First-principles data

When ZrSn$_{3}$S$_{7}$Te in R3m, no. 160 is calculated with GGA-PBE (remark: doubtful: the gap is so narrow that the bands may be inverted), the hole mass (harmonic mean over directions) is 0.932 m_e.
In the lab, PbSnS2 (Pnma) shows an optical gap of 1.05 eV. When PbSnS$_{2}$ in P4mm, no. 99 is calculated with LDA, the calculated band gap is 0.36 eV.
When ordered Hf$_{0.25}$Zr$_{0.75}$O$_{2}$ in I$\bar{4}$2m, no. 121 (ε_[110] = -2%, uniaxial) is calculated with GGA-PBEsol, the energy relative to the unstrained cell is 3.433 meV/atom and the uniaxial stress, positive in tension is -4.910 GPa.
When Ge$_{9}$C in R3m, no. 160 is calculated with LDA, the energy of formation is 0.28 eV per atom.
We ran r²SCAN on Mo2Ru2CN3 in P3m1 (at 4 GPa) and found that its calculated band gap is 0.00 eV.
When Ca$_{4}$SbNbS$_{8}$ in C2/m, no. 12 is calculated with PET-OMat-S (machine-learned potential), the lowest optical phonon at the zone centre (negative if imaginary) is -123.0 cm⁻¹.
We ran PET-OMAD-S (machine-learned potential) on YSc$_{3}$Al$_{3}$N$_{7}$ in R3m, no. 160 and found that its volume is 10.3 Å³ per atom.
We ran GGA-PBEsol on La$_{8}$N$_{4}$O$_{3}$Se$_{3}$ in Pm, no. 6 and found that its hole mass (harmonic mean over directions) is 1.201 m_e.
We ran LDA on ordered In$_{0.5}$Sc$_{0.5}$N in P3m1, no. 156 and found that its shear modulus (Hill average) is 47.58 GPa, its Young's modulus (Hill average) is 128.9 GPa, its elastic constant C11 is 238.4 GPa, its elastic constant C12 is 135.4 GPa and its elastic constant C13 is 116.0 GPa.
We ran r²SCAN on zincblende mercury selenide (+1.5% (001) biaxial strain, out-of-plane dimension fixed) and found that its energy relative to the unstrained cell is 4.148 meV/atom and its mean in-plane stress, positive in tension is 1.457 GPa.
When ordered AlP$_{0.5}$As$_{0.5}$ in Pmn2$_{1}$, no. 31 (+0.8% (001) biaxial strain) is calculated with GGA-PBEsol, the volume is 21.9 Å³ per atom.
When AlP (aluminum phosphide) in R$\bar{3}$m, no. 166 is calculated with PBE+D3(BJ), the mean electron mass is 0.21 electron masses.
We ran SevenNet-l3i5 (machine-learned potential) on TiSiO$_{4}$ (titanium orthosilicate) in P2, no. 3 (ε_[001] = +3%, uniaxial) and found that its energy relative to the unstrained cell is 3.321 meV/atom and its uniaxial stress, positive in tension is 2.184 GPa.
We ran GGA-PBE on Ga$_{2}$AlP$_{3}$ in P3m1, no. 156 and found that its elastic constant C33 is 162.7 GPa, its elastic constant C44 is 43.91 GPa, its Poisson's ratio (Hill average) is 0.240, its Vickers hardness (empirical estimate) is 7.487 GPa, its longitudinal speed of sound in a polycrystal is 6.491 km/s and its transverse speed of sound in a polycrystal is 3.798 km/s.
We ran GGA-PBEsol on LaRh2 in Fd-3m (on the lattice of YRh2) (remark: doubtful) and found that its density of states within about 0.2 eV of the Fermi level is 0.447 states/eV per atom.
When ZnHgTe2 in R3m (+2% biaxial strain in the (0001) plane, other dimensions held) is calculated with Stillinger-Weber (force field), the energy relative to the unstrained cell is 8.747 meV/atom and the mean in-plane stress, positive in tension is 2.201 GPa.